When AlB2-type niobium diboride(101̄1) (16.6 Å thick film) is calculated with r²SCAN, the surface energy is 1.81 J/m². When cotunnite-type calcium dihydride(010) (space group Pnma) (8.9 Å thick film) is calculated with WC (remark: doubtful: it includes the strain energy of another functional's geometry), the surface energy is 0.74 J/m².